DFT results

When trigonal HgCd$_{5}$S$_{4}$Te$_{2}$ (#156) is calculated with HSE06 hybrid DFT, the calculated E$_{gap}$ is 0.49 eV.